First-principles data

## quartz (SiO2) in #154, Se-on-O substitution
DD-RSH-CAM results
remark: the carriers may be the host's own; a charge may not be stable; the host's gap may be too wide
transition level ε(+1/+2) measured from the VBM: 2.04 eV
transition level ε(+1/+2) measured down from the CBM: 8.88 eV

## Al7BN8 in #8, C-on-N substitution, an ordered alloy, on the 2a site with 1 B + 3 Al neighbours at a mean 1.83 Å
hybrid DFT (HSE06) results
remark: a charge may not be stable; the host's gap may be too narrow; not checked against measurements
transition level ε(0/+1) measured from the VBM: 1.42 eV
transition level ε(0/+1) measured down from the CBM: 3.63 eV
transition level ε(−1/0) measured from the VBM: 1.61 eV
transition level ε(−1/0) measured down from the CBM: 3.44 eV

## Si2ON2 in #36, Zn-on-Si substitution
hybrid DFT (HSE06) results
remark: the host's gap may be too narrow
transition level ε(−1/0) measured from the VBM: 1.27 eV
transition level ε(−1/0) measured down from the CBM: 5.33 eV
transition level ε(−2/−1) measured from the VBM: 1.89 eV
transition level ε(−2/−1) measured down from the CBM: 4.70 eV

## 3R-MoS2 in R3m, interstitial Co
DD-RSH-CAM results
remark: a lower state may be missing; less sure for a partly filled d or f shell; this method missed its lab check
transition level ε(+1/+2) measured from the VBM: 0.92 eV
transition level ε(+1/+2) measured down from the CBM: 0.46 eV